First-principles data

| crystal | system | theory | ¹¹B isotropic HFCC [MHz] | dipolar hyperfine coupling T of ¹¹B (A∥ = a_iso + 2T) [MHz] | ¹¹B nuclear quadrupole coupling eQV_zz/h [MHz] | local spin population from Voronoi analysis [electrons] |
|---|---|---|---|---|---|---|
| hexagonal boron nitride | C–C complex (C_N–C_N), at the measured lattice, charge +1, spin 1/2, about C2v symmetry, nucleus: B with 1 N at 1.42 Å and 2 C at 1.51 Å, 1.51 Å from the atom with the most spin | PBEsol on HSE06 geometries | -11.1 | 1.66 | 4.06 | 0.041 |